First-principles data

C₇H₁₀N₂O₂ (P-1, #2)
functional: PET-MAD-S 1.6+D3(BJ) (machine-learned potential)
lowest ω_opt(Γ) (< 0 if imaginary): 53.71 cm⁻¹

NaUO₄ (R-3m, #166)
functional: LDA
lowest ω_opt(Γ) (< 0 if imaginary): 131.1 cm⁻¹